Computed values

LiInP2Se6 [C2] was studied in HSE06, where its calculated VBM–CBM gap equals 2.03 eV. Within HSE06, the cesium neptunium iridium oxide Cs2NpIr3O12 [R-3m] is found to have a calculated VBM–CBM gap of 0.00 eV. Within HSE06, the cesium thallium silver bromide Cs2TlAg2Br7 [I4/mmm] is found to have a calculated VBM–CBM gap of 0.00 eV. Within HSE06, the cesium copper manganese bromide Cs3Cu2MnBr8 [P-3m1] is found to have a calculated VBM–CBM gap of 0.00 eV.